At the DFT (PBEsol) level, a (100)-oriented Cu$_{2}$GaAsSe$_{4}$ surface in No. 121 (14.2-Å-thick slab) shows a work function Φ of 4.55 eV.
At the mBEEF level, a (010)-oriented Sc$_{3}$NiCu$_{2}$ surface in No. 65 (20.2-Å-thick slab) shows a work function Φ of 3.53 eV.
At the DFT-LDA level, a (110)-oriented LiZrRhSn surface in No. 216 (9.0-Å-thick slab) shows a work function Φ of 3.34 eV.
At the r²SCAN+SOC level, a (10-10)-oriented Ti$_{6}$CuTe$_{2}$ surface in No. 189 (18.3-Å-thick slab) shows a work function Φ of 3.71 eV.
At the DFT (r2SCAN) level, a (101) film of Y$_{5}$RuAg$_{4}$ (approximately 10 Å thick, indexed in the ordered unit cell, with Cu on the outermost Ag sites) shows a work function Φ of 3.44 eV.
At the DFT (r2SCAN) level, a (101)-oriented Fe$_{5}$CoNi$_{4}$ surface in No. 83 (8.9-Å-thick slab) shows a work function Φ of 4.09 eV.
According to DFT (PBEsol), a (100)-oriented LaAgCuGe$_{2}$ surface in No. 119 (4.3-Å-thick slab) has a work function Φ of 3.90 eV.
At the TASK level, a (110)-oriented TiTa$_{2}$ surface in No. 139 (9.3-Å-thick slab) shows a work function Φ of 4.55 eV.
At the rev-vdW-DF2 level, a (001)-oriented Ta$_{3}$Nb$_{8}$ surface in No. 12 (12.4-Å-thick slab) shows a work function Φ of 4.15 eV.
At the hybrid DFT (HSE06) level, a (110)-oriented MgRuCoGe surface in No. 216 (10.4-Å-thick slab) shows a work function Φ of 4.14 eV.
At the MS0 level, a (11-20)-oriented GaAl$_{5}$ surface in No. 187 (5.7-Å-thick slab) (remark: doubtful) shows a work function Φ of 3.94 eV.
At the DFT (r2SCAN) level, a (001) film of Ba2PdGa2 (about 11 Å thick (on the ordered crystal's own axes)) shows a work function Φ of 2.37 eV.